First-principles data

Within r2SCAN+D3(BJ), As_Cu in Cu₃N (Pm3̄m) (1 in 24) is found to have a substitutional energy of 2.31 eV.